DFT results

According to DFT-LDA, BaZrO3 perovskite with 1 Zn on Zr sites and 1 oxygen vacancy per 8 f.u. (lowest arrangement found, stress-free, space group Cm, pseudocubic axes a ≤ b ≤ c) (remark: not checked against measurements; includes local shifts around the defects) has a mean polar displacement of Zr along a of 0.005 Å, a mean polar displacement of Zr along b of 0.005 Å and a mean polar displacement of Zr along c of 0.047 Å.
According to r2SCAN+rVV10, SrZrO3 perovskite with 2 Nb on Zr sites and 1 strontium vacancy per 8 f.u. (lowest arrangement found, stress-free, space group P1, pseudocubic axes a ≤ b ≤ c) (remark: not checked against measurements; includes local shifts around the defects) has a mean polar displacement of Zr along a of 0.005 Å, a mean polar displacement of Zr along b of 0.009 Å and a mean polar displacement of Zr along c of 0.027 Å.